We ran r2SCAN on YMg9Pd2 (I41/amd) and found that its Im ε<sub>inter</sub> at ħω = 0.5 eV is 107, its Im ε<sub>inter</sub> at ħω = 0.75 eV is 49, its Im ε<sub>inter</sub> at ħω = 1 eV is 35, its Im ε<sub>inter</sub> at ħω = 1.25 eV is 31, its Im ε<sub>inter</sub> at ħω = 1.5 eV is 25 and its Im ε<sub>inter</sub> at ħω = 2 eV is 12.

We ran r2SCAN on CsCl-type EuCd and found that its Im ε<sub>inter</sub> at ħω = 3 eV is 8.8 and its Im ε<sub>inter</sub> at ħω = 5 eV is 3.6.

When orthorhombic NbNi<sub>4</sub>In (Cmcm, no. 63) is calculated with r2SCAN, the Im ε<sub>inter</sub> at ħω = 0.5 eV is 30, the Im ε<sub>inter</sub> at ħω = 0.75 eV is 45, the Im ε<sub>inter</sub> at ħω = 1 eV is 44, the Im ε<sub>inter</sub> at ħω = 1.25 eV is 42, the Im ε<sub>inter</sub> at ħω = 1.5 eV is 39 and the Im ε<sub>inter</sub> at ħω = 2 eV is 34.

When monoclinic Tl<sub>3</sub>CuTe<sub>2</sub>Se<sub>6</sub> (C2/m, no. 12) is calculated with r2SCAN+rVV10, the Im ε<sub>inter</sub> at ħω = 3 eV is 17 and the Im ε<sub>inter</sub> at ħω = 5 eV is 3.5.

We ran r2SCAN on tetragonal Ti<sub>3</sub>WMn<sub>2</sub> (P4/mmm, no. 123) and found that its Im ε<sub>inter</sub> at ħω = 0.5 eV is 115, its Im ε<sub>inter</sub> at ħω = 0.75 eV is 55, its Im ε<sub>inter</sub> at ħω = 1 eV is 32, its Im ε<sub>inter</sub> at ħω = 1.25 eV is 30, its Im ε<sub>inter</sub> at ħω = 1.5 eV is 27 and its Im ε<sub>inter</sub> at ħω = 2 eV is 17.

We ran r2SCAN on tetragonal Fe<sub>2</sub>Rh (P4/mmm, no. 123) and found that its Im ε<sub>inter</sub> at ħω = 3 eV is 20 and its Im ε<sub>inter</sub> at ħω = 5 eV is 6.5.

When tetragonal Pt<sub>6</sub>Cu<sub>2</sub>In (P4<sub>2</sub>/mnm, no. 136) is calculated with r2SCAN, the Im ε<sub>inter</sub> at ħω = 0.5 eV is 130, the Im ε<sub>inter</sub> at ħω = 0.75 eV is 104, the Im ε<sub>inter</sub> at ħω = 1 eV is 67, the Im ε<sub>inter</sub> at ħω = 1.25 eV is 48, the Im ε<sub>inter</sub> at ħω = 1.5 eV is 37 and the Im ε<sub>inter</sub> at ħω = 2 eV is 23.

We ran r2SCAN on Zr6RhSe2 (P-62m) and found that its Im ε<sub>inter</sub> at ħω = 0.5 eV is 61, its Im ε<sub>inter</sub> at ħω = 0.75 eV is 58, its Im ε<sub>inter</sub> at ħω = 1 eV is 44, its Im ε<sub>inter</sub> at ħω = 1.25 eV is 34, its Im ε<sub>inter</sub> at ħω = 1.5 eV is 37 and its Im ε<sub>inter</sub> at ħω = 2 eV is 26.

We ran r2SCAN on orthorhombic Ta<sub>2</sub>NbIr<sub>3</sub> (Imma, no. 74) and found that its Im ε<sub>inter</sub> at ħω = 3 eV is 26 and its Im ε<sub>inter</sub> at ħω = 5 eV is 16.

When NiCu4Au3 (I4/mmm) is calculated with r2SCAN, the Im ε<sub>inter</sub> at ħω = 3 eV is 8.3 and the Im ε<sub>inter</sub> at ħω = 5 eV is 5.1.

When La3ScSn2 (Immm) is calculated with r2SCAN, the Im ε<sub>inter</sub> at ħω = 0.5 eV is 35, the Im ε<sub>inter</sub> at ħω = 0.75 eV is 26, the Im ε<sub>inter</sub> at ħω = 1 eV is 20, the Im ε<sub>inter</sub> at ħω = 1.25 eV is 20, the Im ε<sub>inter</sub> at ħω = 1.5 eV is 21 and the Im ε<sub>inter</sub> at ħω = 2 eV is 15.

We ran r2SCAN on Pd6Cu5Ag (Cmmm) and found that its Im ε<sub>inter</sub> at ħω = 0.5 eV is 16, its Im ε<sub>inter</sub> at ħω = 0.75 eV is 25, its Im ε<sub>inter</sub> at ħω = 1 eV is 24, its Im ε<sub>inter</sub> at ħω = 1.25 eV is 24, its Im ε<sub>inter</sub> at ħω = 1.5 eV is 22 and its Im ε<sub>inter</sub> at ħω = 2 eV is 15.

We ran r2SCAN on tetragonal MnCo<sub>4</sub> (I4/m, no. 87) and found that its Im ε<sub>inter</sub> at ħω = 0.5 eV is 37, its Im ε<sub>inter</sub> at ħω = 0.75 eV is 26, its Im ε<sub>inter</sub> at ħω = 1 eV is 29, its Im ε<sub>inter</sub> at ħω = 1.25 eV is 30, its Im ε<sub>inter</sub> at ħω = 1.5 eV is 27 and its Im ε<sub>inter</sub> at ħω = 2 eV is 22.

We ran r2SCAN on rhombohedral Y<sub>3</sub>Zn<sub>8</sub>In (R3m, no. 160) and found that its Im ε<sub>inter</sub> at ħω = 0.5 eV is 129, its Im ε<sub>inter</sub> at ħω = 0.75 eV is 69, its Im ε<sub>inter</sub> at ħω = 1 eV is 56, its Im ε<sub>inter</sub> at ħω = 1.25 eV is 41, its Im ε<sub>inter</sub> at ħω = 1.5 eV is 36 and its Im ε<sub>inter</sub> at ħω = 2 eV is 22.

We ran r2SCAN on orthorhombic NbNiGe (Pnma, no. 62) and found that its Im ε<sub>inter</sub> at ħω = 0.5 eV is 65, its Im ε<sub>inter</sub> at ħω = 0.75 eV is 33, its Im ε<sub>inter</sub> at ħω = 1 eV is 24, its Im ε<sub>inter</sub> at ħω = 1.25 eV is 24, its Im ε<sub>inter</sub> at ħω = 1.5 eV is 26 and its Im ε<sub>inter</sub> at ħω = 2 eV is 22.

When orthorhombic HfNbSi (Pnma, no. 62) is calculated with r2SCAN, the Im ε<sub>inter</sub> at ħω = 3 eV is 14 and the Im ε<sub>inter</sub> at ħω = 5 eV is 10.